{"formula": "Sr8PtSi2O14", "sg": "C2", "xc": "r2SCAN", "incompressibility [GPa]": 92}